Simulation summary

We ran DD-r²SCANH with spin-orbit coupling on MgZrF6 (magnesium fluorozirconate) (space group R-3) and found that its energy by which the lowest direct gap exceeds the band gap with the DD-r2SCANH functional is 0.05 eV. When BaTa2O6 (barium metatantalate) (space group P-31m) is calculated with DD-r²SCANH with spin-orbit coupling, the energy by which the lowest direct gap exceeds the band gap with the DD-r2SCANH functional is 0.18 eV. When Li2HfO3 (lithium metahafnate) (space group C2/c) is calculated with DD-r²SCANH with spin-orbit coupling, the energy by which the lowest direct gap exceeds the band gap with the DD-r2SCANH functional is 0.12 eV. When LiF (space group R3m) is calculated with DD-r²SCANH, the energy by which the lowest direct gap exceeds the band gap with the DD-r2SCANH functional is 0.00 eV. When Li3AlP2 (space group Cmce) is calculated with DD-r²SCANH, the energy by which the lowest direct gap exceeds the band gap with the DD-r2SCANH functional is 0.00 eV. When Sr2Lu2Hg3O8 (space group R-3m) is calculated with DD-r²SCANH with spin-orbit coupling, the energy by which the lowest direct gap exceeds the band gap with the DD-r2SCANH functional is 0.15 eV. We ran DD-r²SCANH with spin-orbit coupling on CsRb3Cl4 (space group Im-3m) and found that its energy by which the lowest direct gap exceeds the band gap with the DD-r2SCANH functional is 0.00 eV. We ran DD-r²SCANH on NaB2F7 (space group C2) and found that its energy by which the lowest direct gap exceeds the band gap with the DD-r2SCANH functional is 0.02 eV. We ran DD-r²SCANH with spin-orbit coupling on Li2SrSiO4 (lithium strontium orthosilicate) (space group I-42m) and found that its energy by which the lowest direct gap exceeds the band gap with the DD-r2SCANH functional is 0.46 eV. We ran DD-r²SCANH with spin-orbit coupling on LaB3O6 (lanthanum metaborate) (space group R3) and found that its energy by which the lowest direct gap exceeds the band gap with the DD-r2SCANH functional is 0.10 eV. We ran DD-r²SCANH with spin-orbit coupling on NaBeAsO4 (space group I-4) and found that its energy by which the lowest direct gap exceeds the band gap with the DD-r2SCANH functional is 0.28 eV. When OsSi4As3P (space group P1) is calculated with DD-r²SCANH with spin-orbit coupling, the energy by which the lowest direct gap exceeds the band gap with the DD-r2SCANH functional is 0.50 eV. When Rb2HfOF4 (space group Pnma) is calculated with DD-r²SCANH with spin-orbit coupling, the energy by which the lowest direct gap exceeds the band gap with the DD-r2SCANH functional is 0.00 eV. When monoclinic Sr2ScSbO6 is calculated with DD-r²SCANH with spin-orbit coupling, the energy by which the lowest direct gap exceeds the band gap with the DD-r2SCANH functional is 0.00 eV. When Al2SiO5 (space group P21) is calculated with DD-r²SCANH, the energy by which the lowest direct gap exceeds the band gap with the DD-r2SCANH functional is 0.00 eV. We ran DD-r²SCANH with spin-orbit coupling on KAuSe (space group Cmcm) and found that its energy by which the lowest direct gap exceeds the band gap with the DD-r2SCANH functional is 0.34 eV.